## α-cristobalite SiO₂(101) with 4.9 Q³ silanols/nm², adsorbed product of the step O-Hf(NEtMe)3* + H2O2 → O-Hf(NEtMe)2(OOH)* + HNEtMe (earlier: Hf(NEtMe)4 binds at O-H and loses NEtMe as HNEtMe), coverage 0.61 per nm²
r2SCAN on r2SCAN+rVV10 geometries results
remark: the product may have lower forms
ΔVL on adsorption with respect to the adsorbate-free substrate: -0.17 eV